Calculated properties

- Pt-Au-Cu compound Pt9AuCu2 [No. 123], indium substituting for gold (In_Au), 1 out of 4: r²SCAN length of lattice vector a 3.902 angstrom, c lattice constant 11.75 angstrom, average distance from the dopant site to its 12 nearest neighbors 2.815 angstrom, ΔV_atom/V_atom 0.225 %
- PtPdSi (platinum palladium silicide) [No. 62]: r²SCAN length of lattice vector a 6.435 angstrom, cell length b 3.743 angstrom, c lattice constant 7.226 angstrom
- Nb3MnSe6 [P6322]: PBEsol length of lattice vector a 5.984 angstrom, c lattice constant 12.62 angstrom
- Co8N [Fm-3m]: r²SCAN length of lattice vector a 7.172 angstrom